{"compound": "tetragonal Ga2AlN3", "space_group": "I-4m2", "method": "DFT (LDA)", "orientationally averaged effective hole mass (harmonic average) [m₀]": 0.491}
{"compound": "tetragonal GaAl2N3", "space_group": "I4/mmm", "method": "rev-vdW-DF2", "orientationally averaged effective hole mass (harmonic average) [m₀]": 0.745}
{"compound": "zinc blende BP", "system": "(111)-plane biaxial strain: -1.5%", "method": "DFT-PBEsol", "orientationally averaged effective hole mass (harmonic average) [m₀]": 0.287, "elastic strain energy [meV per atom]": 8.223, "mean in-plane stress (negative in compression) [GPa]": -7.264}
{"compound": "cubic BN", "space_group": "F-43m", "method": "PBE+D3", "orientationally averaged effective hole mass (harmonic average) [m₀]": 0.523}
{"compound": "tetragonal Ga2AlPSb2", "space_group": "I-4m2", "system": "with the lattice vectors of Ga2AlPAs2", "method": "PBE+D2", "orientationally averaged effective hole mass (harmonic average) [m₀]": 0.187}
{"compound": "tetragonal GaBP2", "space_group": "P-4m2", "method": "MS2", "orientationally averaged effective hole mass (harmonic average) [m₀]": 0.297}
{"compound": "CsK2P", "space_group": "Fm-3m", "method": "DFT (r2SCAN)", "remark": "doubtful", "orientationally averaged effective hole mass (harmonic average) [m₀]": 0.960}
{"compound": "zinc blende ZnS", "space_group": "F-43m", "system": "(001)-plane biaxial strain: +3%", "method": "DFT (r2SCAN)", "orientationally averaged effective hole mass (harmonic average) [m₀]": 0.398, "elastic strain energy [meV per atom]": 9.542, "mean in-plane stress (negative in compression) [GPa]": 2.617, "experimental value": "unstrained ZnS (zincblende, F-43m): hole mass 0.59 m_e (300 K)"}
{"compound": "rhombohedral ZnSiN2", "space_group": "R3m", "method": "PBEsol+D3(BJ)", "orientationally averaged effective hole mass (harmonic average) [m₀]": 0.570}
{"compound": "β-Li3N", "space_group": "P63/mmc", "method": "DFT-PBEsol", "orientationally averaged effective hole mass (harmonic average) [m₀]": 1.146, "shear modulus (VRH average) [GPa]": 47.76, "Young's modulus (Voigt–Reuss–Hill average) [GPa]": 116.3, "C11 [GPa]": 132.3, "C12 [GPa]": 52.76}
{"compound": "B2AsSb", "space_group": "R3m", "method": "DFT (r2SCAN)", "orientationally averaged effective hole mass (harmonic average) [m₀]": 0.210}
{"compound": "3C-SiC", "space_group": "F-43m", "system": "20 GPa", "method": "SCAN", "orientationally averaged effective hole mass (harmonic average) [m₀]": 0.498, "experimental value": "SiC (3C, F-43m) at ambient pressure: hole mass 0.45 m_e"}
{"compound": "ZrTiNi2Sn2", "space_group": "P-4m2", "method": "LAK", "orientationally averaged effective hole mass (harmonic average) [m₀]": 0.708}
{"compound": "HfNiGe", "space_group": "F-43m", "method": "SCAN", "orientationally averaged effective hole mass (harmonic average) [m₀]": 0.491, "shear modulus (VRH average) [GPa]": 96.60, "Young's modulus (Voigt–Reuss–Hill average) [GPa]": 242.4, "C11 [GPa]": 290.7, "C12 [GPa]": 101.8}
{"compound": "rhombohedral NaNCO", "space_group": "R3m", "system": "(0001)-plane biaxial strain: +1.5%", "method": "DFT (LDA)", "orientationally averaged effective hole mass (harmonic average) [m₀]": 2.279}
{"compound": "CaAl2Se4", "space_group": "I-4", "method": "rSCAN", "remark": "doubtful", "orientationally averaged effective hole mass (harmonic average) [m₀]": 1.498}
{"compound": "trigonal SrGaGeH", "space_group": "P3m1", "method": "DFT-PBE", "orientationally averaged effective hole mass (harmonic average) [m₀]": 0.094}
{"compound": "MgZnTe2", "space_group": "P63mc", "method": "DFT-PBEsol", "orientationally averaged effective hole mass (harmonic average) [m₀]": 0.280}
{"compound": "orthorhombic FeP2", "space_group": "Pnnm", "system": "with the lattice vectors of RuP2", "method": "DFT (r2SCAN)", "orientationally averaged effective hole mass (harmonic average) [m₀]": 2.475}
{"compound": "rhombohedral Ca2AsCl", "space_group": "R-3m", "method": "DFT (LDA)", "orientationally averaged effective hole mass (harmonic average) [m₀]": 0.531}
{"compound": "rhombohedral GaAlO3", "space_group": "R3m", "system": "(0001)-plane biaxial strain: -0.5%", "method": "r2SCAN+D3(BJ)", "orientationally averaged effective hole mass (harmonic average) [m₀]": 0.941, "elastic strain energy [meV per atom]": 0.315, "mean in-plane stress (negative in compression) [GPa]": -1.265}
{"compound": "quartz (SiO2)", "space_group": "P3121", "method": "PBE+D3(BJ)", "remark": "doubtful", "orientationally averaged effective hole mass (harmonic average) [m₀]": 3.305}
{"compound": "rhombohedral InAlN2", "space_group": "R3m", "system": "(0001)-plane biaxial strain: -0.8%", "method": "DFT (r2SCAN)", "orientationally averaged effective hole mass (harmonic average) [m₀]": 0.425, "elastic strain energy [meV per atom]": 1.976, "mean in-plane stress (negative in compression) [GPa]": -2.887}
{"compound": "zinc-blende GaAs", "space_group": "F-43m", "system": "-1.5% uniaxial strain along [001]", "method": "DFT-PBEsol", "orientationally averaged effective hole mass (harmonic average) [m₀]": 0.056, "elastic strain energy [meV per atom]": 1.239, "σ_uniaxial (tensile > 0) [GPa]": -1.126, "experimental value": "unstrained GaAs (F-43m): hole mass 0.5 m_e (averaged)"}